chalcopyrite MgSiAs2 (I-42d), As vacancy | HSE06 hybrid DFT | E(3+/2+) - E_VBM 0.15 eV | E_CBM - E(3+/2+) 1.65 eV | E(2+/1+) - E_VBM 0.18 eV | E_CBM - E(2+/1+) 1.63 eV | E(1+/0) - E_VBM 0.73 eV | E_CBM - E(1+/0) 1.08 eV
CaAg (Cmcm), (001)-oriented surface, terminated by CaAg over CaAg | r2SCAN meta-GGA | direction-averaged surface stress (tensile positive) 0.5 N/m
BT2 (BaTi2O5) (Pnma), neutral vacant O site (Va_{O}), site 4c at 0.1 0.25 0.92, O-rich | r2SCAN meta-GGA | ΔE_f 5.64 eV
Ag2GeTe2S (Cmc21), substitutional Sr impurity at the Ag site (Sr_{Ag}) | HSE06 hybrid DFT | E(1+/0) - E_VBM 0.53 eV | E_CBM - E(1+/0) 0.15 eV | E(0/1-) - E_VBM 0.53 eV | E_CBM - E(0/1-) 0.15 eV
O3-NaRhO2 (R-3m), native Na interstitial (Na_{i}) | r²SCAN with HSE06 band edges (remark: further charges may be stable) | number of singly occupied orbitals in the +1 charge state 0.00 | number of singly occupied orbitals in the 0 charge state 1
Bi25GaO39 (P1), substitutional Si impurity at the Ga site (Si_{Ga}), in the growth that favours it most | r²SCAN with HSE06 band edges | E_f(q = +1, E_F = E_VBM) -2.01 eV | E_f(q = -1, E_F = E_VBM) 4.13 eV
double perovskite Sr2ScTaO6 (P21/c), substitutional vanadium impurity at the Sc site | r²SCAN with HSE06 band edges | E(2+/1+) - E_VBM 2.31 eV | E_CBM - E(2+/1+) 2.78 eV | E(1+/0) - E_VBM 2.90 eV | E_CBM - E(1+/0) 2.19 eV | E(0/1-) - E_VBM 3.81 eV | E_CBM - E(0/1-) 1.28 eV
SrNb2O4 (Pbcm), self-trapped hole | r2SCAN meta-GGA (remark: no self-trapped carrier was found) | stabilisation energy of the self-trapped state 0.00 eV
Au2InSn (Pmmn), (010)-oriented surface, terminated by half a layer of InSn over 2 Au | r2SCAN meta-GGA | direction-averaged surface stress (tensile positive) 0.9 N/m
TeSe5 (C2), vacant Se site (Va_{Se}), site 4c at 0.11 0.61 0.34 | r²SCAN+rVV10 with HSE06 band edges (remark: further charges may be stable) | number of singly occupied orbitals in the +2 charge state 0.00 | number of singly occupied orbitals in the +1 charge state 1 | number of singly occupied orbitals in the -1 charge state 1 | number of singly occupied orbitals in the -2 charge state 0.00
Sr3Ga2P4 (C2/c), Ga on the P site (Ga_{P}), site 8f at 0.12 0.32 0.02 | DD-RSH-CAM | E(2+/1+) - E_VBM 0.25 eV | E_CBM - E(2+/1+) 1.69 eV | E(1+/0) - E_VBM 0.43 eV | E_CBM - E(1+/0) 1.51 eV | E(0/1-) - E_VBM 0.80 eV | E_CBM - E(0/1-) 1.14 eV
carbon (C) (R-3m) | HSE06 hybrid DFT | calculated energy band gap of an isolated layer 1.49 eV
ThCr2Si2-type TbIr2Si2, (001)-oriented surface, terminated by half a layer of Tb over Si | r2SCAN meta-GGA | surface formation energy 1.74 J/m²
Ba2ZnSb2 (Ibam), K on Ba's site, in the growth that favours it most | r²SCAN+rVV10 with HSE06 band edges | E_f(q = 0, E_F = E_VBM) 0.51 eV | E_f(q = -1, E_F = E_VBM) 0.52 eV
Ba2CoUO6 (Fm-3m), (110)-oriented surface, terminated by half a layer of O over Ba2CoUO2 | r²SCAN+U | sphere-integrated magnetic moment of the topmost cobalt atoms 2.44 μ_B
MgCd2Te3 (Cc), Cd on the Te site (Cd_{Te}), site 4a at 0.38 0.42 0.13 | r²SCAN+rVV10 with HSE06 band edges (remark: further charges may be stable) | zero-phonon line energy E_ZPL for capture of a hole by the defect with charge +1 1.10 eV | reorganization energy for hole capture by the q = +1 defect 0.55 eV | emission maximum assuming radiative hole capture by a center of charge +1 0.55 eV | full width at half maximum of the emission band at 300 K for hole capture at charge +1 0.40 eV
IrGa3 (P42/mnm), (100) surface, ending in half a plane of Ga over 2 Ga and Ir, from the bulk band edges | r2SCAN meta-GGA | valence band maximum below the vacuum level 4.42 eV
Ni8GeSi7 (P-1), (010)-oriented surface, terminated by Ni over Si, Ni, Si and Ge | r2SCAN meta-GGA | direction-averaged surface stress (tensile positive) 2.0 N/m
NaCa2IO6 (P21/c), (010) surface, ending in O over O, from the bulk band edges | HSE06 hybrid DFT | valence band maximum below the vacuum level 7.90 eV
SrCuSeF (P4/nmm), (102) surface, ending in CuF over SrSe, from the bulk band edges | HSE06 hybrid DFT | conduction band minimum below the vacuum level 1.79 eV
RhS4 (P21/c) | r²SCAN+rVV10 | ΔE_f -0.30 eV/atom
ZrS3 (P21/m), As on S's site, site 2e at 0.03 0.25 0.83 | DD-RSH-CAM | E(3+/2+) - E_VBM 0.18 eV | E_CBM - E(3+/2+) 2.06 eV | E(2+/1+) - E_VBM 0.67 eV | E_CBM - E(2+/1+) 1.57 eV | E(1+/0) - E_VBM 1.30 eV | E_CBM - E(1+/0) 0.94 eV
BaNd2CoS5 (I4/mcm), (101)-oriented surface, terminated by half a layer of S over Nd | r2SCAN meta-GGA (remark: 4f levels left out) | energy separation of unfilled surface states below the conduction-band bottom 0.16 eV | direction-averaged surface stress (tensile positive) 0.2 N/m
strontium pyrotantalate (Sr2Ta2O7) (Cmcm), vacant O site (Va_{O}), site 8f at 0 0.21 0.01, in the growth that favours it most | r²SCAN with HSE06 band edges (remark: further charges may be stable; The perfect crystal gains by a distortion that a defect or a carrier set off in another calculation, so it is probably unstable at 0 K, and these numbers are for the undistorted form) | E_f(q = +2, E_F = E_VBM) -6.55 eV | E_f(q = +1, E_F = E_VBM) -2.72 eV
B-phase vanadium(IV) oxide, (100)-oriented surface, terminated by O over V and 2 O | r2SCAN meta-GGA | surface formation energy 0.82 J/m²
Co2VSi (Fm-3m), (111) surface, ending in V over Co | r2SCAN meta-GGA | work function Φ 4.15 eV
SrSc2F8 (C2/m), native Sr interstitial (Sr_{i}) | r²SCAN with HSE06 band edges (remark: further charges may be stable) | zero-phonon line energy E_ZPL for capture of a hole by the defect with charge +1 6.97 eV | reorganization energy for hole capture by the q = +1 defect 1.27 eV | emission maximum assuming radiative hole capture by a center of charge +1 5.70 eV | full width at half maximum of the emission band at 300 K for hole capture at charge +1 0.67 eV
BiCuS2 (Pnma), interstitial S, in the growth that favours it most | r²SCAN+rVV10 with HSE06 band edges | E_f(q = +2, E_F = E_VBM) 2.87 eV | E_f(q = +1, E_F = E_VBM) 2.05 eV | E_f(q = 0, E_F = E_VBM) 2.02 eV | E_f(q = -1, E_F = E_VBM) 3.54 eV | E_f(q = -2, E_F = E_VBM) 4.44 eV
Cd4TeSeS2 (I-42m), substitutional Fe impurity at the Cd site (Fe_{Cd}) | r²SCAN+rVV10 with HSE06 band edges | zero-phonon transition energy for electron capture by the q = +1 defect 0.84 eV | reorganisation energy λ for electron capture by a centre of charge +1 0.24 eV | average phonon energy for electron capture in charge state +1 26 meV | lower bound on the electron–phonon coupling strength (Huang–Rhys S) for electron capture at defect charge +1 9.2 | classical electron capture barrier ΔE_b (initial charge +1) 0.39 eV | E_em (radiative e⁻ capture, initial charge +1) 0.61 eV
GeAsSe (Pnna), substitutional Cl impurity at the Se site (Cl_{Se}), in the growth that favours it most | r²SCAN+rVV10 with HSE06 band edges | formation energy ΔE_f with the Fermi level at the center of the bandgap 1.00 eV
AgCuAl2Te4 (I-4), substitutional Si impurity at the Al site (Si_{Al}), site 2b at 0 0 0.5 | r²SCAN+rVV10 with HSE06 band edges (remark: further charges may be stable) | zero-phonon line energy E_ZPL for capture of a hole by the defect with charge -1 1.32 eV | reorganization energy for hole capture by the q = -1 defect 0.71 eV | emission maximum assuming radiative hole capture by a center of charge -1 0.61 eV | full width at half maximum of the emission band at 300 K for hole capture at charge -1 0.45 eV
BeZnGe2As4 (I-42m), substitutional Al impurity at the Ge site (Al_{Ge}), in the growth that favours it most | r²SCAN with HSE06 band edges | E_f(q = 0, E_F = E_VBM) 0.40 eV | E_f(q = -1, E_F = E_VBM) 0.42 eV